Calculated properties

With r2SCAN+rVV10, we obtain for V_O at the 180° (010) DW in polar o-phase HfO2 (Pca2_1) (Pbca-like wall, tetragonal distortion reversed, polar layers in registry, charge state 0, defect at (0.25, 0.25, 0.25) in the nonpolar parent cell, 4-fold coordinated O site, one defect per 53 Å² of wall area) (remark: not checked against measurements) a binding energy of the defect to the domain wall, positive for attraction of 0.006 eV and an absolute difference in defect energy between the two domains of 0.000 eV.

With r2SCAN+rVV10 on rescaled rev-vdW-DF2 geometries, we obtain for Cu-substituted TaSi2(10-12) (Si-terminated, one Si → Cu, site depth 1.9 Å) (remark: the same calculation in rev-vdW-DF2 missed its lab check on pure metals) an E_sub (Cu replacing Si, solid Cu and Si as references) of 1.48 eV and a solute segregation energy (zero at the corresponding site 4.2 Å deep, negative where this site is more stable) of 0.11 eV.

Calculations on a freestanding NW (wire axis ∥ [001], D = 0.45 nm) of orthorhombic Ru2Si (Pnma) (Ru6Si3 per period, 9 atoms in total) with RPBE on rescaled r2SCAN geometries (remark: partly reconstructed from the ideal cut) yield a DOS at EF of 0.923 states/(eV atom).

With optB88-vdW//rev-vdW-DF2, we obtain for the decomposition of Ni(CH2CHCH2)* to Ni(CH2CHCH)* + H* on the Al/Ni termination of NiAl(110) in the presence of preadsorbed aluminum (12.8 atoms/nm²) (periodic surface cell of 0.94 square nanometres) (remark: the same calculation in rev-vdW-DF2 missed its lab check on clean surfaces' barriers; the barrier may be too high, as the path starts above the reactants' lowest state; the surface itself rearranges; the barrier may be too low, as DFT didn't follow the whole path; it binds differently on the clean surface) a coverage-induced shift of the transition-state energy from its clean-surface value, both relative to the gas phase of -0.77 eV.

With rev-vdW-DF2, we obtain for the decomposition of surface-bound CH3CHOH to surface-bound CH2CHOH and hydrogen adatom on Mo(110) (remark: not checked against measurements) a ΔE of reaction with adsorbates at infinite separation of -0.58 eV.

With rev-vdW-DF2, we obtain for SiH2I adspecies on the Si-terminated (011) surface of IrSi (cell axes b < a < c) (remark: some starts fell apart, so it may be short-lived) an adsorbate net charge from Bader charge analysis of 0.47 e, a work function change upon adsorption at one adsorbate per 1.57 nm² of -0.26 eV and a highest adsorbate normal-mode frequency (harmonic approximation) of 2150 cm^-1.

With RPBE + defect scattering theory, we obtain for hydrogen displaced off-center from the aluminum lattice site in tetragonal zirconium trialuminide (I4/mmm) (Wyckoff position 4e (Al), D0_23 phase) (remark: not checked against measurements) a Δρ0,avg/c in the dilute limit of 13.1 μΩ cm per at.%.

Calculations on the gas-phase dissociative electron attachment e⁻ + OsI3 → OsI2 + I⁻ with PBE0-D3(BJ)//ωB97X-D3(BJ) (remark: not checked against measurements) yield a thermochemical threshold at 0 K of -0.70 eV.